Computed values

RPBE ΔSCF on r2SCAN+rVV10 geometries predicts that a surface Cu atom (bonded to 9 Cu, and to O of the adsorbate; 0.1 Å above the adsorbate-free surface's top heavy atom; one of 2 alike) beside the adsorbed product of the step MoO2Cl2 → MoO2Cl* + Cl* on pristine Cu(111) (coverage 1.14 per nm²) (remark: its lab check passed, but had no case like this; the product may have lower forms) has a core-level Cu 2p3/2 binding energy (from the Fermi level, calibrated to one measured line) of 932.68 eV and a core-level Cu 2p3/2 binding-energy shift (relative to the substrate's own line) of -0.13 eV.